Simulation summary

r2SCAN run on In2Se in P-3m1, -0.5% biaxial strain in the (11-20) plane finished: lattice parameter a = 4.122 Å, cell length c = 5.525 Å, D_calc = 6.276 g/cm3, ⟨dNN⟩ = 2.931 Å, smallest first-neighbour distance of indium = 2.931 Å, longest In bond length in the first coordination shell = 3.167 Å; vs lab value: unstrained In2Se (phase not stated): density 6.17 g/cm³
PBEsol run on Mn6N in P-31m finished: near-Fermi-level density of states (DOS, window half-width ≈ 0.2 eV) = 1.055 states/eV per atom
r2SCAN run on Hf3ZnCd2Ga6 in C2/m finished: near-Fermi-level density of states (DOS, window half-width ≈ 0.4 eV) = 0.283 states/eV per atom, maximum zone-centre phonon frequency ω_max of the modelled cell = 204.0 1/cm, mixing energy relative to HfZnGa2 and HfCdGa2 in the P4/mmm structure = 8.272 meV/atom
HSE06 run on high-pressure clinoenstatite (MgSiO3) in C2/c finished: lowest ω_opt(Γ) (< 0 if imaginary) = 158.4 1/cm
PBEsol run on Ni4GeSi in P4/mmm finished: volume per atom = 12.6 Å³/atom
PET-MAD-S 1.6 (machine-learned potential) run on Ta2ZnAl in Amm2, +2% biaxial strain in the (001) plane finished: volume per atom = 16.5 Å³/atom
rVV10 run on HfSn2Te6 in P-3m1, +2% biaxial strain in the (0001) plane, other dimensions held finished: lowest ω_opt(Γ) (< 0 if imaginary) = 10.49 1/cm
MACE-MPA-0 (machine-learned potential) run on BaZrPt in P4/nmm finished: K0 = 38 GPa
r²SCAN+SOC run on Cd5SSe3Te in R3m (remark: doubtful: it includes the strain energy of another functional's geometry) finished: formation enthalpy = -0.60 eV per atom
PBEsol run on wurtzite InSb in P63mc, +3.6% shear strain between [1-100] and [0001] finished: lowest ω_opt(Γ) (< 0 if imaginary) = 28.00 1/cm
r²SCAN0 run on PGaSO6 in P312 finished: calculated smallest direct gap = 2.841 eV
HSE06 run on beta-cristobalite-type GeO2 in I-42d, +2.4% uniaxial strain along [001] finished: calculated smallest direct gap = 5.986 eV, strain energy = 1.153 meV/atom, uniaxial stress (tension positive) = 0.988 GPa; vs lab value: unstrained GeO2 (rutile, P42/mnm): band gap 4.68 eV
PBEsol run on Ag4AuSn in C2 finished: near-Fermi-level density of states (DOS, window half-width ≈ 0.2 eV) = 0.258 states/eV per atom
TPSSh run on HgCd3Se2Te2 in Cmm2 finished: calculated smallest direct gap = 0.828 eV
r2SCAN run on SrNiTeO6 in P312, +2.4% biaxial strain in the (0001) plane finished: lattice parameter a = 5.132 Å, cell length c = 5.339 Å, D_calc = 5.044 g/cm3, ⟨dNN⟩ = 1.972 Å, smallest first-neighbour distance of strontium = 2.535 Å, longest Sr bond length in the first coordination shell = 2.535 Å
PBEsol+D3(BJ) run on CsNa2P in Pmmn finished: volume per atom = 28.9 Å³/atom